Computed values

With r²SCAN, we obtain for a film of Ti5Sn3 on AlGaSb2(110) an interfacial energy of 0.52 J/m².
Calculations on a film of TaPt2 on α-Ga2O3(0001) with r²SCAN yield an interfacial energy of 1.35 J/m².